Computed values

HSE06 run on (100) Ca₅LaN₄ surface [#12], film thickness 7.6 Å finished: WF = 3.14 eV
HSE06 run on (010) HfCoSi surface [#62], film thickness 9.5 Å finished: WF = 4.51 eV
r2SCAN run on (10-10) TiRhGe surface [#194], film thickness 11.2 Å finished: WF = 4.89 eV
r²SCAN+D3(BJ)+SOC run on (100) HfIrGe surface [#62], film thickness 9.7 Å finished: WF = 3.18 eV
HSE06 run on Sc2AsTe [P63/mmc], (11-20) surface, 7.8 Å film finished: WF = 3.75 eV
HSE06 run on (110) V₂IrTe₆ surface [#12], film thickness 7.7 Å finished: WF = 5.29 eV
BEEF-vdW run on NiAu₂, (001)-cut slab, roughly 13 angstroms thick finished: WF = 5.10 eV
PBEsol run on (10-10) ZrNbAlC surface [#164], film thickness 8.3 Å finished: WF = 3.94 eV
r2SCAN run on Ta2NbP3, (10-10) film, about 10 Å thick ({11-20} on the underlying hexagonal axes), with W for the outermost Ta finished: WF = 4.35 eV
PBEsol run on NaVF4 [P21/c], (001) surface, 11.0 Å film finished: WF = 4.05 eV
HSE06 run on (100) LaRuPdSi₂ surface [#119], film thickness 12.3 Å finished: WF = 4.10 eV
r²SCAN+rVV10 run on HfTiMoPd [P4mm], (110) surface, 9.1 Å film finished: WF = 4.36 eV
r2SCAN run on (110) Ti₄PdS₈ surface [#119], film thickness 9.9 Å (remark: doubtful) finished: WF = 5.49 eV
PBEsol run on (100) Mn₅Co surface [#65], film thickness 3.5 Å finished: WF = 3.87 eV
HSE06 run on (110) Sc₃Pd₂Zn surface [#123], film thickness 7.0 Å finished: WF = 3.58 eV
r2SCAN run on TaRh [P2/m], (001) surface, 18.1 Å film finished: WF = 4.48 eV
LDA run on (010) ScTi₂N₃ surface [#71], film thickness 6.4 Å finished: WF = 3.13 eV
WC run on (110) Hf₂Pt₂GaBi surface [#122], film thickness 8.9 Å finished: WF = 4.12 eV
PBEsol run on (001) CrNi₂ surface [#139], film thickness 21.3 Å finished: WF = 4.58 eV
LDA run on (100) Ti₃Zn₂Ga surface [#65], film thickness 4.0 Å finished: WF = 3.98 eV
r2SCAN run on (10-10) NbW₂ surface [#164], film thickness 11.7 Å finished: WF = 4.20 eV
HSE06 run on (100) LaTi₂Ga₄ surface [#139], film thickness 10.3 Å finished: WF = 4.33 eV
r²SCAN+D3(BJ) run on (100) H₂V₂O₅ surface [#12], film thickness 11.9 Å finished: WF = 5.40 eV
PBEsol run on (100) CaRhP surface [#109], film thickness 8.2 Å finished: WF = 3.33 eV